Calculated properties

perovskite SrTiO₃ with 2 Ta substituting for Ti and 1 Sr vacancy per 8 formula units, stress-free P2 cell, most stable ordering found, pseudocubic frame with a ≤ b ≤ c, single-domain state at 0 K, strain held fixed
functional: DFT (LDA)
remark: the same calculation in r2SCAN+rVV10 missed its lab check; the cell is polar, so this may be a frozen ferroelectric's response; omits the quantum motion that keeps real SrTiO3 non-polar
lowest principal static dielectric constant: 57.8
middle principal value of the diagonalised static permittivity tensor: 156
max. principal static k-value: 189

the Σ9 (221)[1-10] symmetric tilt grain boundary in CsCl-type NiAl
functional: DFT-PBEsol
remark: not checked against measurements; a lower structure may exist
excess energy of the grain boundary per unit area: 1.082 J/m^2

N on O's site in amorphous InGaZnO4 of low density (4.75 g/cm³), at an O site originally bonded to Ga at 1.86 Å, Ga at 1.89 Å, In at 2.23 Å, Fermi level at the conduction band minimum, against ½N2 and ½O2
functional: DFT-HSE06
remark: a learned potential made the glass; not checked against measurements, and a related check on crystals missed; one site in one model
charged-state formation energy (q = -1): 3.44 eV

NiAs-type NiBi (space group P6₃/mmc, #194), r²SCAN geometry
functional: DFT-PBEsol
product of bulk resistivity and electron mean free path for current along a, with constant mean free path: 8.18 ×10⁻¹⁶ Ω m²
ρλ along the c axis at constant λ: 10.8 ×10⁻¹⁶ Ω m²
resistivity scaling figure of merit ρλ (constant-λ approximation, from orientation-averaged σ): 8.90 ×10⁻¹⁶ Ω m²

monoclinic HfO2 (space group P21/c), interstitial Mo, charge -3, spin 1/2, about C1 symmetry, nucleus: Hf with 7 O at 2.06 to 2.34 Å and 1 Mo at 2.73 Å, 2.73 Å from the atom with the most spin
functional: DFT-HSE06
remark: this charge is never the stable one
Voronoi spin population of the atom: 0.053 electrons
s-projected spin magnetization within the atom's PAW sphere: 0.001 electrons
spin-up minus spin-down p occupation in the atom's PAW sphere: 0.002 electrons
d-orbital spin population in the atom's PAW sphere: 0.036 electrons

V_O with 2 added H near the a-Al₂O₃/a-In₃GaZn₂O₈ interface, 2.6 Å from interface 1 on the amorphous In₃GaZn₂O₈ side
functional: HISS
remark: one site in one model; shallow levels aren't counted; the passivant doesn't stay bonded at the defect; the defect moves or rebonds away from this site; includes a wider rearrangement of the stack
equilibrium trap charge state with E_F at E_v of a-In₃GaZn₂O₈: 4 e
equilibrium charge state at E_F = E_C in a-In₃GaZn₂O₈: 2 e

otherwise H-covered Si(110), band of the rock of SiH3 bonded to Ge (2 modes per cell) at the reacting site before the step SiH3* → SiH* + H2(g) (at two bonded surface atoms (Ge-SiH3 and Ge-H)), 1.3 nm² cell
functional: r2SCAN+rVV10
intensity-weighted band center in the harmonic approximation: 511 1/cm
ω_harm (D in place of H): 380 1/cm

a-SiO₂ surface at a coverage of 4.1 OH/nm², band of the bend of OH bonded to Si (one mode per cell) at the reacting site after the step O-H* + SiPh(OMe)3 → O-SiPh(OMe)2* + MeOH, supercell cross-section 1.5 nm²
functional: r2SCAN+rVV10
remark: one small patch, and a learned potential made the glass; the product may have lower forms
assigned motion's contribution to the vibrational band: 71 %

aluminum oxide Al₂O₃ (space group R-3c, #167), corundum structure, uniaxial tension along [10-1-1], all other stress components relaxed
functional: DFT-r2SCAN
remark: on a k-mesh that may miss the band edges
calculated energy gap E_g at tensile strain ε = 0%: 7.19 eV
calculated energy gap E_g at tensile strain ε = 1%: 7.14 eV
calculated energy gap E_g at tensile strain ε = 2.5%: 6.99 eV
calculated energy gap E_g at tensile strain ε = 5%: 6.73 eV
calculated energy gap E_g at tensile strain ε = 7.5%: 6.47 eV
calculated energy gap E_g at tensile strain ε = 8.8%: 6.34 eV

aqueous Si(GeH₃)F₂-GeH₃ + HF₂⁻ reaction (Si–Ge cleavage, SiGe cluster model), 3 extra explicit H2O, [etchant] = 1 M, associative pathway
functional: PBE0-D3(BJ)/SMD//B3LYP-D4
remark: this method missed its lab check; the change with temperature is unreliable; B3LYP-D4 and ωB97M-V disagree, so the saddle may be misplaced; ωB97M-V's barriers for Ge and SiGe are far above those from measured etch rates
decadic logarithm of the Eyring–Polanyi rate per bond in s⁻¹ at 80 °C with etchant at 1 mol dm⁻³: 4.4

isolated slab with 6 metal-atom layers built from bulk antipolar Pbca Hf₀.₅Zr₀.₅O₂ in the (100) orientation, layered order with alternate Hf and Zr planes, 10.0 × 5.2 × 5.1 Å reference cell for indices, +3% biaxial lattice strain, no surface passivation
functional: r2SCAN+rVV10
remark: not checked against measurements
surface formation energy (mean of both faces, relative to the equally strained crystal): 2.03 J/m^2
E_rel (ref. bulk m-phase, P21/c, at zero strain): 692.2 meV per cation
bulk energy change from the unstrained monoclinic (P21/c) phase to the parent crystal at the slab's strain: 98.7 meV per cation
vacuum-level difference ΔE_vac between the two sides (absolute value): 0.00 eV

the gas-phase dissociative electron attachment e⁻ + NH2OH → H2NO⁻ + H, parent molecule: hydroxylamine
functional: CCSD(T)//ωB97X-D3(BJ)
remark: not checked against measurements
0 K thermochemical threshold energy: 3.05 eV

beta-Si3N4 (space group P63/m), interstitial C, net spin 1 μB at charge -3 and 0 μB at charge -4, in a metastable form at charge -3
functional: HISS
remark: one charge is never the lowest (negative U); the same atoms are lower as another defect; an unsure charge correction; such values missed their lab check
PL band width W(0 K) for hole capture by the -4 state: 0.71 eV

O at an interstitial site in amorphous In-Ga oxide (In:Ga = 3:1 at. ratio), site that forms a peroxide in charge state 0, with one O bonded to In at 2.11 and 2.13 Å and the other to In at 2.12 Å and Ga at 2.14 Å
functional: DFT-HSE06
remark: a learned potential made the glass; not checked against measurements, and a related check on crystals missed; a single hole may be bound too weakly; one site in one model; includes a lasting rearrangement of the glass
(0/1-) level's depth below the conduction band minimum: 0.10 eV
(0/1-) level relative to the valence band maximum: 2.15 eV

first intermediate in the aqueous cleavage of the Si-N bond of Si(NHSiH3)2F-NHSiH3 (a cluster model of silicon nitride) by F⁻ with NH4⁺, 3 further explicit waters, etchant at 1 mol/L, its parts already together, associative path; at this point: adduct
functional: B3LYP-D4/C-PCM
Si–N distance to the leaving group: 1.767 Å

wurtzite GaN with Lu on 33.3% of the cation sites, (0001) film at -1% biaxial strain, one quasi-random Ga32Lu16N48 cell
functional: r2SCAN+rVV10
mean Born effective charge of gallium at right angles to the c axis: 2.70 e
mean Z*_zz of Ga (z ∥ c): 2.80 e
mean Born effective charge of lutetium at right angles to the c axis: 2.85 e
mean Z*_zz of Lu (z ∥ c): 3.12 e
mean Born effective charge of nitrogen at right angles to the c axis: -2.75 e
mean Z*_zz of N (z ∥ c): -2.91 e

HfO₂ in the tetragonal P42/nmc structure with In replacing 6.25% of the cations, charge-balanced by vacancies on 1.56% of the O sites, epitaxially strained to the (111) plane of the polar phase at 0% biaxial strain, in its own lowest-energy orientation, single Hf₃₀In₂O₆₃ SQS
functional: r2SCAN+rVV10
remark: not checked against measurements; the tetragonal cell is distorted, and is tetragonal only on average
pseudocubic short-axis length: 5.052 Å
middle pseudocubic lattice parameter: 5.072 Å
longest pseudocubic lattice constant: 5.184 Å

gaseous ReO3(OMe)
functional: PBE0-D3(BJ)
permanent electric dipole moment: 4.14 D
E(HOMO): -9.52 eV
calculated E_gap (HOMO-LUMO): 6.84 eV
ZPVE: 136.7 kJ/mol
standard absolute molar entropy, 298 K: 365 J/(mol K)
harmonic ν̃ of the most intense IR band: 1023 1/cm

amorphous In-Ga-Zn oxide (In:Ga:Zn = 1:1:4), O atom (bonded to 1 In and 3 Zn; 2.78 Å from the defect) at an O vacancy (charge +2; the missing O was bonded to 1 In and 3 Zn; nearest metals Zn at 1.9 Å, Zn at 2.1 Å, In at 2.2 Å, Zn at 2.5 Å and Zn at 3.6 Å)
functional: LAK on r2SCAN geometries
remark: such values missed their lab check; a learned potential made the glass
C_Q (e²qQ/h) of ¹⁷O: -1.22 MHz

the reaction Ru(cyclo[C(CH2CH2)CHCHCHCHCH])(chd)* → Ru(chd)* + cyclo[C(CH2CH2)CHCHCHCHCH]* on Ru(10-15), chd: 1,3-cyclohexadiene
functional: r2SCAN+rVV10//rev-vdW-DF2
remark: this method puts whole depositions too far uphill; a bond is so stretched that an adsorbate may be little more than its pieces
reaction energy E_rxn, non-interacting separate adsorbates: -1.12 eV

stepped Ta(110) surface with a single Ru adatom at a close-packed step
functional: RPBE
adatom energy at the step bottom relative to the terrace: -0.624 eV

Ir(CH₂CHCH₂)₂ + H → Ir(CH₂CHCH₂) + CH₃CHCH₂ reaction with all species adsorbed on Al/Ir-terminated IrAl(110)
functional: r2SCAN+rVV10//rev-vdW-DF2
remark: the same calculation in rev-vdW-DF2 missed its lab check; a bond is so stretched that an adsorbate may be little more than its pieces; the path may not begin at the reactant's pose
transition-state energy relative to the separately adsorbed reactants: 0.98 eV

the reaction Mo(NH2)(CO)5* → Mo(CO)5* + NH2* on Mo/N-terminated β-Mo2N(001)
functional: harmonic transition-state theory on r2SCAN+rVV10//rev-vdW-DF2
remark: the same calculation in rev-vdW-DF2 missed its lab check on barriers
log10 of the forward rate constant in s⁻¹ at 200 °C: 1.4
log10 of the forward rate constant in s⁻¹ at 300 °C: 3.6
log10 of the forward rate constant in s⁻¹ at 400 °C: 5.2
log10(k_rev/s⁻¹) at 300 °C, per site at unit coverages: -8.7

In-Ga-Zn oxide (amorphous, 5:1:6 metal atomic ratio), O atom (bonded to 3 In and 1 Zn; 2.91 Å from the defect) at an O vacancy (charge 0; the missing O was bonded to 2 In and 2 Zn; nearest metals Zn at 2.1 Å, In at 2.3 Å, Zn at 2.3 Å, In at 2.5 Å and Zn at 2.9 Å)
functional: DFT-r2SCAN
remark: such values missed their lab check; a learned potential made the glass; it may ionize in a larger cell
C_Q (e²qQ/h) of ¹⁷O: -2.09 MHz
quadrupolar asymmetry: 0.84